Computed values

At the MACE-MPA-0 (machine-learned potential) level, BaCaHf2O6 in P4mm (P4mm order with 33% unlike pairs) shows a ΔE vs. I4mm order of 10.76 meV/atom. At the LDA level, YSc2In2N5 in I4/mmm (remark: doubtful: it includes the strain energy of another functional's geometry) shows a ΔE vs. I4mm order of -9.971 meV/atom. According to PBEsol, SrPbTi2O6 in P4mm (P4mm chemical order, 33% hetero-pairs) has a ΔE vs. I4mm order of 2.671 meV/atom. According to LAK, In4SbBi3 in Pmma (Pmma chemical order, 25% hetero-pairs) (remark: doubtful: it includes the strain energy of another functional's geometry) has a ΔE vs. I4mm order of -1.133 meV/atom.